monoclinic InF2 (No. 15) | r²SCAN | E_hull 0.0 meV atom⁻¹ | atomisation energy per atom 3.88 eV per atom | volumetric mass density 5.13 g/cm^3 [experimental value: InF2 (phase not stated): density = 6.01 g/cm³]
orthorhombic SrCaMgAs2 (No. 36) | r2SCAN+rVV10 | E_hull 0.0 meV atom⁻¹ | atomisation energy per atom 3.72 eV per atom | volumetric mass density 3.81 g/cm^3
barite-type EuSO4 | r²SCAN | E_hull 0.0 meV atom⁻¹ | atomisation energy per atom 5.10 eV per atom | volumetric mass density 5.36 g/cm^3 [experimental value: density = 5.409 g/cm³ (BaSO4 type, X-ray diffraction)]
orthorhombic GdCuO3 (No. 62) | r²SCAN | E_hull 28 meV atom⁻¹ | atomisation energy per atom 5.50 eV per atom | volumetric mass density 7.69 g/cm^3